Computed values

Compound; Symmetry; Case; Functional; Remark; Result
Co2EuSi2; I4/mmm, tetragonal; -; HSE12; -; magnetic moment 1.42 μ_B/atom
La5NS4; I4/mmm, tetragonal; -; DFT (PBEsol); -; density of states within about 0.2 eV of the Fermi energy 0.449 states/eV per atom
VGe(001) surface; P213, cubic; 9.6-Å-thick slab; rMS-RPBEl; -; work function 4.01 eV
AlCu8(110) surface; I4/mmm, tetragonal; 10.8-Å-thick slab; WC; doubtful: it includes the strain energy of another functional's geometry; surface energy 1.76 J/m2